Calculations on Ni substituting for Al (Ni_{Al}) (next to 10 Al) in Al₁₁MnLa (space group P1̄) (1 of 22 replaced) with DFT-PBEsol yield a substitution energy of -1.60 eV.

Calculations on Fe₈TiY₃ (space group Cm) with DFT-r2SCAN (remark: doubtful) yield a lattice constant a of 8.869 Å, a lattice constant b of 5.123 Å and a lattice constant c of 8.866 Å.

Calculations on a (110) slab of Ru₃Sc₄Si (≈9-Å-thick layer, indices in the ordered crystal's lattice basis) with DFT-PBEsol yield a lattice constant a of 4.575 Å, a lattice constant b of 12.35 Å, a mean distance to the nearest neighbour of 2.654 Å and a height between the outermost atoms of 7.279 Å.

Calculations on Al substituting for Si (Al_{Si}) (7-fold site) in AuPd₂Si₄ (space group R3̄m) (1 of 28 replaced) with DFT-PBEsol yield a substitution energy of -0.55 eV.

Calculations on a (110) slab of Ni₂Sc₃Mg₂ (thickness ≈ 11 Å, indices referred to the ordered cell, In substituted for the outermost Mg) with DFT-r2SCAN yield a density of states within about 0.2 eV of the Fermi level of 0.796 states/eV per atom, a spin polarisation near the Fermi level of 5.44 % and a largest spin moment on one atom of 0.447 μB.

With DFT-HSE06, we obtain for a neutral Ga vacancy (V_{Ga}) in AlGaAu₂Ca (space group P4/nmm) (30-atom supercell, referenced to the pure elements) (remark: doubtful: it includes the strain energy of another functional's geometry) a defect formation energy of 1.17 eV.

Calculations on neutral antisite Si on the Hf sublattice (Si_{Hf}) in HfSiC₂ (space group Pmc2₁) (periodic cell with 32 atoms) with CAM-B3LYP yield a calculated widest gap near the Fermi level of 3.826 eV and a calculated gap between filled and empty levels of 3.826 eV.

With rVV10, we obtain for Ta substituting for Bi (Ta_{Bi}) in BiY₂O₂ (space group I4/mmm) (1 of 5 replaced) (remark: doubtful: it includes the strain energy of another functional's geometry) a substitution energy of 4.58 eV.

With DFT-r2SCAN, we obtain for In substituting for Co in TaCo2 (space group Fd-3m) (1 in 16) (remark: doubtful) a net spin moment of the cell of 24.21 μB.

Calculations on Pd₅V (010) (space group Cmmm) (11.4 Å slab) with PET-OMat-S (machine-learned potential) yield a surface energy of 1.42 J/m².

With DFT-PBEsol, we obtain for Ni₄Pt₃PdFe₆ (space group P1) a mean distance from Pd to its 12 nearest neighbours of 2.595 Å.

With r2SCAN+rVV10, we obtain for a neutral Pt vacancy (site 4 of 5) in MnPt14Pd (space group P4/mmm) (32-atom cell, from the pure elements) a defect formation energy of 1.31 eV.

Calculations on IrY₂Si₂ (space group P4/mbm) with SevenNet-0 (machine-learned potential) (remark: doubtful: the cell is unstable against strain in DFT) yield a bulk modulus of 138 GPa.

With DFT-HSE06, we obtain for a neutral Sr vacancy (V_{Sr}) in InCuSrS₃ (space group Cmcm) (periodic cell with 36 atoms) a calculated widest gap near the Fermi level of 1.673 eV and a calculated gap between filled and empty levels of 0.000 eV.

Calculations on Co substituting for Ni (Co_{Ni}) in Zn₆NiMn (space group P4/mmm) (1 of 4 replaced) with DFT-r2SCAN yield a density of states within about 0.4 eV of the Fermi level of 0.340 states/eV per atom, a spin polarisation near the Fermi level of -14.61 % and a largest spin moment on one atom of 3.598 μB.

Calculations on Ti₃Sb (111) (space group Pm3̄m) (4.7 Å slab) with PET-OMAD-S (machine-learned potential) yield a surface energy of 1.36 J/m².

Calculations on an atomically thin sheet of Zr₂Hf₃S₉Te (space group Cm) (layer number N = 1) with rVV10 yield an energy of formation of -1.52 eV per atom.

With r2SCAN+SOC, we obtain for Pt substituting for Ir (Pt_{Ir}) (site 1 of 2) in Al₂NiIr₂MnTi₂ (space group P4̄m2) (1 of 8 replaced) a substitution energy of 0.06 eV.

Calculations on Cu substituting for Pt (Cu_{Pt}) (next to 2 Mo, 6 Ni and 4 Pt) in Ni₅Pt₆Mo (space group Cmmm) (1 of 18 replaced) with DFT-r2SCAN yield a density of states within about 0.4 eV of the Fermi level of 0.915 states/eV per atom, a spin polarisation near the Fermi level of -39.60 % and a largest spin moment on one atom of 0.887 μB.

With optPBE-vdW, we obtain for Mo₂W₅Nb (space group I4/mmm) a density of states within about 0.4 eV of the Fermi level of 0.470 states/eV per atom.

With r2SCAN+rVV10, we obtain for a neutral S self-interstitial (Sᵢ) in Sn₂CdPb₂S₅ (space group C2/m) (periodic cell with 30 atoms) a calculated widest gap near the Fermi level of 0.298 eV and a calculated gap between filled and empty levels of 0.298 eV.

Calculations on Hf₃Y₅N₈ (space group R3̄m) with DFT-PBEsol yield a density of states within about 0.4 eV of the Fermi level of 0.188 states/eV per atom.

Calculations on CuPdCa₃ (space group P2₁/m) with DFT-HSE06 yield a calculated band gap of 0.00 eV.

With r2SCAN+D3(BJ)-ATM, we obtain for ZnSr₂PAs (110) (space group Cmc2₁) (4.1 Å slab) an electron affinity of 1.81 eV.

Calculations on Co substituting for Zn (Co_{Zn}) in LiNbO3-type ZnGeO₃ (1 of 8 replaced) with DFT-PBEsol (remark: doubtful) yield a calculated widest gap near the Fermi level of 0.632 eV.

Calculations on Sc3RuRh2Ga3 (space group P-62m) with BEEF-vdW yield a density of states within about 0.2 eV of the Fermi level of 0.767 states/eV per atom.

Calculations on HgBa₂AsSb (010) (space group P2₁/m) (7.1 Å slab) with DFT-r2SCAN yield a calculated smallest direct gap of 0.529 eV.

Calculations on a neutral Ti vacancy (site 1 of 2) in Ti2SnPtS8 (space group P3m1) (36-atom cell, from the pure elements) with MACE-MPA-0 (machine-learned potential) (remark: doubtful: it includes the strain energy of another functional's geometry) yield a defect formation energy of 7.26 eV.

Calculations on Ta2CrS6 (space group C2/m) with rVV10 (remark: without LO-TO splitting) yield a top optical phonon of 387 cm⁻¹.

Calculations on Rh₅IrWV (space group Amm2) with RPA@r2SCAN yield an energy of mixing from W2IrRh5 and V2IrRh5 in the Amm2 structure of -8.018 meV/atom.

Calculations on Sc₅Y₂N₇ (100) (space group C2/m) (10.2 Å slab) with DFT-HSE06 yield a calculated band gap of 1.46 eV.

Calculations on AlInP₂ (space group Cm) with DFT (LDA) (remark: doubtful: it includes the strain energy of another functional's geometry) yield an energy of formation of -0.39 eV per atom.